La2WN4 (Fddd), (001) surface, 9.8 Å film
functional: r2SCAN+SOC
electron affinity χ: 3.48 eV

trigonal PtSnMoS₆ (P312), nanosheet, 1 layer
functional: HSE12s
calculated band gap Eg: 0.59 eV

trigonal Hg₄S₃Se (P3m1), neutral sulfur monovacancy (site 1 of 6), 48-atom cell, from the pure elements
functional: PET-OMat-S+D3(BJ) (machine-learned potential)
defect formation enthalpy ΔHf: 1.18 eV

Cd5ZnS6 (Pm), neutral S vacancy (site 2 of 6), 24-atom cell, from the pure elements
functional: DFT (LDA)
remark: doubtful: it includes the strain energy of another functional's geometry
defect formation enthalpy ΔHf: 3.34 eV